First-principles data

DFT (r2SCAN) predicts that As2CaGa2O7 [R32, rhombohedral] has a maximum longitudinal piezoelectric stress coefficient of 0.01 C/m2, a maximum longitudinal piezoelectric strain coefficient of 0.1 pC/N, an abs(d_h) of 0.0 pC/N, a maximum longitudinal piezoelectric voltage coefficient of 0.9 mV m/N, a maximum k_t² of 0.0 % and a maximum squared thickness-shear coupling factor of 0.0 %.

DFT (r2SCAN) gives CaGe4O9 [C2, monoclinic] a maximum longitudinal piezoelectric stress coefficient of 1.25 C/m2, a maximum longitudinal piezoelectric strain coefficient of 12.0 pC/N, a maximum shear piezoelectric coefficient d of 25.4 pC/N, an abs(d_h) of 5.9 pC/N, a maximum longitudinal piezoelectric voltage coefficient of 102 mV m/N and a maximum k_t² of 8.2 %.